Calculated properties

Neutral Bi(Ga) in rhombohedral BiGaSnTe [R3m] (28-atom cell) was studied in rVV10, where its D(E) averaged from about 0.4 eV below to about 0.4 eV above EF equals 0.170 states/eV per atom.
Neutral Co(Mn) (next to 4 Co, 4 Ni and 4 Pt) in monoclinic Mn3Co2Pt2Ni5 [Pm] (24-atom cell) was studied in r²SCAN, where its mean outward displacement of first-shell atoms from the defect site equals -0.034 Å and its maximum host-atom displacement equals 0.063 Å.
orthorhombic UPbO4 [Pbcm] was studied in HSE, where its computed max. energy gap near EF equals 3.100 eV and its computed energy separation between the highest filled and lowest empty states equals 3.100 eV.
a (100)-oriented monoclinic InAu5Sb2 surface [P21/m] (9.7 Å film) was studied in HSE12s, where its computed electronic band gap equals 0.00 eV.
cubic CoNi3Mn4 [Im-3m] was studied in RPA@PBEsol (remark: doubtful: it includes the strain energy of another functional's geometry), where its E_form equals -0.17 eV per atom.
Within r2SCAN-L, a 2D sheet of trigonal ScTeI [P3m1] (1 layer) (remark: doubtful) is found to have an electron affinity (EA) of 3.59 eV.
Zn(Hg) in tetragonal Pd5HgP [P4/mmm] (1 in 4) was studied in optB88-vdW, where its D(E) averaged from about 0.4 eV below to about 0.4 eV above EF equals 0.424 states/eV per atom.
a (11-20)-oriented rhombohedral KLuO2 surface [R-3m] (10.1 Å film) was studied in GGA-PBEsol, where its specific surface energy equals 1.19 J/m^2.
Within DD-RSH-CAM, Nb(Si) in cubic Ni2SiO4 [Fd-3m] (1 in 4) is found to have a computed max. energy gap near EF of 4.004 eV, a computed energy separation between the highest filled and lowest empty states of 1.865 eV, a total magnetic moment per cell of 15 μ_B and a maximum site-projected spin moment of 1.838 μ_B.
Within r²SCAN, Li(Sn) (site 1 of 3) in orthorhombic AuSn4Sb3 [Pmn21] (1 in 16) is found to have a substitution energy of -0.81 eV.
Within HSEsol+SOC, a (010)-oriented orthorhombic BaO3 surface [Aea2] (7.1 Å film) is found to have an electron affinity (EA) of 0.87 eV.
Within GGA-PBEsol, Ta(Ca) (next to 6 Ge) in hexagonal CaInGe [P63/mmc] (1 in 12) is found to have a D(E) averaged from about 0.4 eV below to about 0.4 eV above EF of 0.321 states/eV per atom.
Neutral As(Fe) in monoclinic FeAsO4 [C2] (24-atom cell) was studied in DD-RSH-CAM, where its computed max. energy gap near EF equals 5.667 eV, its computed energy separation between the highest filled and lowest empty states equals 5.667 eV, its total magnetic moment per cell equals 5 μ_B and its maximum site-projected spin moment equals 4.283 μ_B.
Au(Ag) in phi-AgIn2 [I4/mcm] (1 in 8) was studied in HSEsol, where its D(E) averaged from about 0.4 eV below to about 0.4 eV above EF equals 0.322 states/eV per atom.
A 2D sheet of monoclinic LiTlCl4 [C2/m] (2 layers) was studied in HSE06+D3, where its computed smallest direct gap equals 3.550 eV.
a (10-10)-oriented hexagonal MnFeAs surface [P-62m] (10.7 Å film) was studied in GGA-PBEsol, where its computed electronic band gap equals 0.00 eV.
Within HISS, a (11-20)-oriented hexagonal YMnC2 surface [P63/mmc] (5.0 Å film) (remark: doubtful: the cells may differ in a second way, such as a distortion that only some of them made, so their differences needn't come from the stated change) is found to have an E_vac − EF of 2.26 eV.
a (001)-oriented monoclinic TiSnS4 surface [P21/c] (12.2 Å film) was studied in GGA-PBEsol, where its specific surface energy equals -0.15 J/m^2.
a (10-11)-oriented rhombohedral Fe4Ni surface [R-3m] (6.3 Å film) was studied in r2SCAN+rVV10, where its magnetization M equals 2.49 μB/atom.
Within HISS, a (11-20)-oriented rhombohedral NiAgCu2 surface [R3m] (3.9 Å film) is found to have a magnetization M of 0.25 μB/atom.
rhombohedral LiTi3O6 [R3] was studied in PBEsol+DMFT, where its largest screened d-shell local moment in the paramagnetic phase equals 0.226 μ_B and its max. instantaneous d moment equals 1.226 μ_B.
Within GGA-PBEsol, a (110)-oriented monoclinic InGaBi2 surface [C2/m] (4.3 Å film) is found to have a specific surface energy of 0.37 J/m^2.
Within HSE, neutral V(Hg) (site 1 of 2) in monoclinic CdHg4ZnS6 [Cm] (36-atom cell, from the pure elements) (remark: doubtful: it includes the strain energy of another functional's geometry) is found to have an E_form of 3.39 eV.
Neutral V(Sr) (4-fold site) in orthorhombic Sr5Ag2In [Fmmm] (32-atom cell) was studied in r²SCAN, where its D(E) averaged from about 0.4 eV below to about 0.4 eV above EF equals 0.704 states/eV per atom.